Computed values

[harmonic transition-state theory on rev-vdW-DF2] elementary step SiBrI₂* + * → SiBrI* + I* on NbSi₂(101̄2) with Si termination (remark: this method missed its lab check on barriers): log10 of the forward rate constant in s⁻¹ (200 °C) = 11.7, log10 of the forward rate constant in s⁻¹ (300 °C) = 11.8, log10 of the forward rate constant in s⁻¹ (400 °C) = 11.9, log10 of the backward rate constant in s⁻¹ (300 °C, per site at unit coverages) = 7.2